Simulation summary

compound & functional & remark & result \\
\hline
gas-phase reaction [SrH2]2 → 2 SrH2 & ωB97M(2)//PBE0-D3(BJ) & not checked against measurements & dissociation enthalpy at 298 K 241.1 kJ/mol \\
gas-phase reaction [InMe2(NMe2)]2 → 2 InMe2(NMe2) & ωB97M(2)//PBE0-D3(BJ) & not checked against measurements & dissociation enthalpy at 298 K 207.6 kJ/mol \\
gas-phase reaction [ZnH(SMe)]2 → 2 ZnH(SMe) & ωB97M-V//PBE0-D3(BJ) & not checked against measurements & dissociation enthalpy at 298 K 111.0 kJ/mol; Gibbs energy of reaction at 298 K and 1 bar 60 kJ/mol; Gibbs energy of reaction at 500 K and 1 bar 22 kJ/mol; Gibbs energy of reaction at 700 K and 1 bar -14 kJ/mol \\
gas-phase reaction [GaMe2I]2 → 2 GaMe2I & PBE0-D3(BJ) & - & dissociation enthalpy at 298 K 97.6 kJ/mol; reaction entropy at 298 K and 1 bar 183 J/(mol K) \\
the gas-phase reaction [Zr(NH2)4]2 → 2 Zr(NH2)4 & r2SCAN-D4//PBE0-D3(BJ) & not checked against measurements & dissociation enthalpy at 298 K 147.5 kJ/mol \\
the gas-phase reaction [CuI]2 → 2 CuI & ωB97M-V//PBE0-D3(BJ) & not checked against measurements & dissociation enthalpy at 298 K 223.0 kJ/mol; Gibbs energy of reaction at 298 K and 1 bar 180 kJ/mol; Gibbs energy of reaction at 500 K and 1 bar 150 kJ/mol; Gibbs energy of reaction at 700 K and 1 bar 120 kJ/mol \\
gas-phase reaction [LuMe3]2 → 2 LuMe3 & CCSD(T)//PBE0-D3(BJ) & not checked against measurements & dissociation enthalpy at 298 K 231.4 kJ/mol \\
gas-phase reaction [InH2(NH2)]2 → 2 InH2(NH2) & PBE0-D3(BJ) & not checked against measurements & dissociation enthalpy at 298 K 204.8 kJ/mol; reaction entropy at 298 K and 1 bar 197 J/(mol K) \\
gas-phase reaction [Zr(SH)4]2 → 2 Zr(SH)4 & r2SCAN-D4//PBE0-D3(BJ) & not checked against measurements & dissociation enthalpy at 298 K 123.1 kJ/mol \\
gas-phase reaction [La(NEtMe)3]2 → 2 La(NEtMe)3 & PBE0-D3(BJ) & not checked against measurements & dissociation enthalpy at 298 K 202.8 kJ/mol; reaction entropy at 298 K and 1 bar 205 J/(mol K) \\
gas-phase reaction [GaBr]2 → 2 GaBr & r2SCAN-D4//PBE0-D3(BJ) & - & dissociation enthalpy at 298 K 64.3 kJ/mol \\
gas-phase reaction [BCl2(OMe)]2 → 2 BCl2(OMe) & ωB97M-V//PBE0-D3(BJ) & not checked against measurements & dissociation enthalpy at 298 K 39.4 kJ/mol; Gibbs energy of reaction at 298 K and 1 bar -24 kJ/mol; Gibbs energy of reaction at 500 K and 1 bar -67 kJ/mol; Gibbs energy of reaction at 700 K and 1 bar -109 kJ/mol \\
gas-phase reaction [Lu(OiPr)3]2 → 2 Lu(OiPr)3 & PBE0-D3(BJ) & not checked against measurements & dissociation enthalpy at 298 K 308.7 kJ/mol; reaction entropy at 298 K and 1 bar 281 J/(mol K) \\
gas-phase reaction [BiBr3]2 → 2 BiBr3 & r2SCAN-D4//PBE0-D3(BJ) & not checked against measurements & dissociation enthalpy at 298 K 41.8 kJ/mol \\
gas-phase reaction [BMeCl2]2 → 2 BMeCl2 & CCSD(T)//PBE0-D3(BJ) & not checked against measurements; the dimer is a loose pair & dissociation enthalpy at 298 K 11.0 kJ/mol \\
gas-phase reaction [Ta(NH2)5]2 → 2 Ta(NH2)5 & PBE0-D3(BJ) & not checked against measurements & dissociation enthalpy at 298 K 125.9 kJ/mol; reaction entropy at 298 K and 1 bar 225 J/(mol K) \\